Compound; Space group; Case; Method; Calculated energy band gap [eV]
VTaZrSc; Pmm2; (001) plane strained biaxially by +1.5%; PW91; 0.00